Crystal & Symmetry & Case & Theory & Remark & Result \\
\hline
Cu & Fm-3m & cleavage along a (100) plane doped with Y at Cu sites, 1 Y per 4 primitive in-plane unit cells (planar density 3.92 × 10¹⁴ cm⁻²), electrically neutral cell, fracture plane between layers 1.79 Å apart, Y inside the crystal before fracture & r²SCAN & - & Y Bader charge 1.47 e; nearest Y–Cu separation 2.527 angstrom \\
one Y interstitial in organosilicate glass (SiCOH) with one CH3 per Si & - & for q = 0, averaged over cells with only the lowest-energy site of each counted & r²SCAN & the glass is a bond-switching model & net Bader charge of Y 2.04 e; total magnetic moment 1 μ_B \\
AlN & - & Ti–Y defect pair (TiAl–YAl), charge +1, atom: Y with 5 N at 2.15 to 2.96 Å, part of the defect & r²SCAN & - & ground-state partial charge on yttrium from Bader analysis 1.95 e \\